hexagonal AuLaAs in P63/mmc; hybrid DFT (HSE06); density of states within about 0.4 eV of the Fermi level: 0.531 states/eV per atom
orthorhombic Ir4MgSr2Sb3 in C222, Pd substituting for Ir (site 1 of 3), 1 in 12; DFT (r2SCAN); density of states within about 0.4 eV of the Fermi level: 0.513 states/eV per atom